formula  symmetry  case  method  local magnetic moment of the Fe defect atom, positive when parallel to the cell's total moment [μB]
W  Im-3m  substitutional Fe (Fe_W)  RPBE  2.38